Simulation summary

rev-vdW-DF2 run on subsurface chlorine occupying an interstitial position in Pt(111), Cl coverage of 2.1 atoms/nm², most favorable site 2.15 to 4.3 Å beneath the surface (remark: a host atom moved far off its site) finished: vibrational frequency of Cl in the fixed host (lowest of three modes) = 200 cm⁻¹, vibrational frequency of Cl in the fixed host (middle of three modes) = 206 cm⁻¹, vibrational frequency of Cl in the fixed host (highest of three modes) = 309 cm⁻¹
r²SCAN run on additional Cl atom in a-Ta₄N₅, in one cell, at the most stable site, with nearby atoms Ta 2.38, Ta 2.45, Ta 2.48, N 2.68 Å away (remark: a most stable site has a host atom moved to another place, and a lower one may have been missed; a learned potential made the glass) finished: vibrational frequency of Cl in the fixed host (lowest of three modes) = 216 cm⁻¹, vibrational frequency of Cl in the fixed host (middle of three modes) = 318 cm⁻¹, vibrational frequency of Cl in the fixed host (highest of three modes) = 404 cm⁻¹
r²SCAN run on additional Cl atom in a-Ta₂N, in one cell, at the highest saddle of the easiest endless path, with nearby atoms Ta 2.34, Ta 2.38, Ta 2.46, Ta 2.48, Ta 2.57, N 2.68, Ta 2.77, Ta 2.89 Å away (remark: a learned potential made the glass; no mode is imaginary here, as the unstable one also moves the host) finished: vibrational frequency of Cl in the fixed host (lowest of three modes) = 216 cm⁻¹, vibrational frequency of Cl in the fixed host (middle of three modes) = 330 cm⁻¹, vibrational frequency of Cl in the fixed host (highest of three modes) = 422 cm⁻¹
rev-vdW-DF2 run on subsurface interstitial Cl under the Si-terminated NiSi2(111) surface, 2.0 Cl atoms/nm², most stable site up to 2.58 Å deep (remark: a host atom moved far off its site; metastable, as a structure with a displaced host atom lies over 1 eV lower) finished: vibrational frequency of Cl in the fixed host (lowest of three modes) = 182 cm⁻¹, vibrational frequency of Cl in the fixed host (middle of three modes) = 307 cm⁻¹, vibrational frequency of Cl in the fixed host (highest of three modes) = 359 cm⁻¹